Simulation summary

MoSi4W, (100) surface slab, film thickness ca. 8 Å, Miller indices {001} in the underlying tetragonal lattice, Al substitution at the outermost Si positions / LDA / average DOS within approximately ±0.2 eV of the Fermi level: 0.778 states/eV per atom
MoSi2, (100) surface slab, ca. 8 Å thick, outermost molybdenum exchanged for vanadium / PBEsol / average DOS within approximately ±0.2 eV of the Fermi level: 0.609 states/eV per atom / spin polarization near EF: 6.69 % / maximum site-projected spin moment: 1.064 μB
β-tin Si(001) surface, 4.6 Å thick film / SCC-DFTB (tight binding) (remark: doubtful) / average DOS within approximately ±0.2 eV of the Fermi level: 0.352 states/eV per atom
PtCu2Al2, (001) film, about 13 Å thick ({110} on the underlying tetragonal axes), with Ag for the outermost Cu / r²SCAN / average DOS within approximately ±0.2 eV of the Fermi level: 0.295 states/eV per atom
Fe2As (P4/nmm), (001) surface, 11.6 Å film / r²SCAN / average DOS within approximately ±0.2 eV of the Fermi level: 0.645 states/eV per atom / spin polarization near EF: -16.29 % / maximum site-projected spin moment: 2.747 μB
rutile O2V(001) surface (P42/mnm, no. 136), 4.3 Å thick film / PBE / average DOS within approximately ±0.2 eV of the Fermi level: 0.348 states/eV per atom / spin polarization near EF: 98.84 % / maximum site-projected spin moment: 0.643 μB
hcp Hf(11-20) surface (P63/mmc, no. 194), 9.6 Å thick film / PBEsol (remark: doubtful) / average DOS within approximately ±0.2 eV of the Fermi level: 0.799 states/eV per atom
4H-Ag(10-10) surface (P63/mmc, no. 194), 7.6 Å thick film / SCC-DFTB (tight binding) / average DOS within approximately ±0.2 eV of the Fermi level: 0.365 states/eV per atom
L12 Al3Sc(111) surface, 11.8 Å thick film / PBEsol / average DOS within approximately ±0.2 eV of the Fermi level: 0.481 states/eV per atom
corundum-type V2O3 (R-3c), (0001) surface, 9.6 Å film / WC / average DOS within approximately ±0.2 eV of the Fermi level: 0.508 states/eV per atom / spin polarization near EF: 81.25 % / maximum site-projected spin moment: 2.047 μB
rhombohedral Bi (R-3m), (10-11) surface, 7.6 Å film / WC (remark: doubtful) / average DOS within approximately ±0.2 eV of the Fermi level: 0.189 states/eV per atom
Pb3Sn, (0001) film, about 11 Å thick, with Ge for the outermost Pb / LDA / average DOS within approximately ±0.2 eV of the Fermi level: 0.520 states/eV per atom
hexagonal IrRu(11-20) surface (P-6m2, no. 187), 5.5 Å thick film / rVV10 / average DOS within approximately ±0.2 eV of the Fermi level: 1.699 states/eV per atom
orthorhombic CHfN2Zr2 (Immm, no. 71) / r2SCAN+rVV10 / average DOS within approximately ±0.2 eV of the Fermi level: 0.256 states/eV per atom
orthorhombic O4TiV(100) surface (Cmmm, no. 65), 9.7 Å thick film / PBE / average DOS within approximately ±0.2 eV of the Fermi level: 0.324 states/eV per atom / spin polarization near EF: 97.90 % / maximum site-projected spin moment: 0.987 μB
orthorhombic ClOV (Pmmn, no. 59) / PBE+D3(BJ) / average DOS within approximately ±0.2 eV of the Fermi level: 0.746 states/eV per atom / spin polarization near EF: 100 % / maximum site-projected spin moment: 1.879 μB; vs lab value: ordered moment 1.48 μB (orthorhombic, for V, 4 K)
NbWSi4 (C2/m), (100) surface, 8.0 Å film / PBEsol / average DOS within approximately ±0.2 eV of the Fermi level: 0.604 states/eV per atom
orthorhombic CoGe2Ni(010) surface (Pmc21, no. 26), 17.8 Å thick film / PBE / average DOS within approximately ±0.2 eV of the Fermi level: 0.385 states/eV per atom
ZrRuP (Pnma), (010) surface, 3.9 Å film / vdW-DF-C09 / average DOS within approximately ±0.2 eV of the Fermi level: 0.779 states/eV per atom
NiSi, (001) film, about 11 Å thick, with Co for the outermost Ni / r²SCAN / average DOS within approximately ±0.2 eV of the Fermi level: 0.336 states/eV per atom
HfSi, (10-10) film, about 13 Å thick, with Pt for the outermost Si / PBE / average DOS within approximately ±0.2 eV of the Fermi level: 0.531 states/eV per atom
monoclinic NiPdSi2(010) surface (P21/m, no. 11), 10.2 Å thick film / LDA / average DOS within approximately ±0.2 eV of the Fermi level: 0.376 states/eV per atom
Al3Ni (Pm-3m), (111) surface, 8.9 Å film / r2SCAN+rVV10 (remark: doubtful) / average DOS within approximately ±0.2 eV of the Fermi level: 0.411 states/eV per atom
FeB-type SiTi(100) surface (Pnma, no. 62), 12.9 Å thick film / BLYP / average DOS within approximately ±0.2 eV of the Fermi level: 0.587 states/eV per atom
C2HfNb, (11-20) surface slab, around 8 Å thick, {110} surface in the parent cubic setting, substitutional W on the outermost Nb sites / PBEsol / average DOS within approximately ±0.2 eV of the Fermi level: 0.343 states/eV per atom
C54 Ge2Ti(100) surface, 7.5 Å thick film / PBE+rVV10L / average DOS within approximately ±0.2 eV of the Fermi level: 0.840 states/eV per atom
VGe2Sb (R3m) / PBEsol / average DOS within approximately ±0.2 eV of the Fermi level: 0.748 states/eV per atom / average vF: 2.485 10⁵ m/s
orthorhombic CGe2Si2Sn (Imm2, no. 44) / PBE / average DOS within approximately ±0.2 eV of the Fermi level: 0.222 states/eV per atom
orthorhombic AgCu2Sn (Ama2, no. 40) / PBEsol+D3(BJ) / average DOS within approximately ±0.2 eV of the Fermi level: 0.272 states/eV per atom
orthorhombic NbV(100) surface (Cmmm, no. 65), 8.0 Å thick film / PBE / average DOS within approximately ±0.2 eV of the Fermi level: 1.286 states/eV per atom
trigonal Co2Rh(10-10) surface (P-3m1, no. 164), 6.8 Å thick film / PBE / average DOS within approximately ±0.2 eV of the Fermi level: 1.362 states/eV per atom / spin polarization near EF: -44.91 % / maximum site-projected spin moment: 1.961 μB
cubic Fe(111) surface (Fm-3m, no. 225), 15.7 Å thick film / PBE (remark: doubtful) / average DOS within approximately ±0.2 eV of the Fermi level: 1.812 states/eV per atom